{"formula": "initially bare α-quartz SiO2(0001), closed by siloxane bridges, then modified (added HF: 4.9 per nm²)", "case": "recoil ejection of SiF2 from the surface, kick along the outward normal to the group SiF2 as a whole, which has 2 Si-O bonds to the surface and whose Si lies 1.34 Å below the highest atom, 1.44 nm² cell at 0 K, one trajectory after a recoil of 17.77 eV", "xc": "r2SCAN molecular dynamics", "remark": "may be off, as the trajectory didn't conserve energy well", "polar ejection angle θ of SiF₂O at the moment of escape [degrees]": 34, "lateral KE of the ejected SiF₂O as it comes clear [eV]": 0.22, "internal kinetic energy of SiF₂O at the moment of escape [eV]": 0.94, "Ek(slab) when the SiF₂O gets clear of the surface [eV]": 5.30, "max atomic displacement (slab atoms, at the time of SiF₂O escape) [angstrom]": 1.77}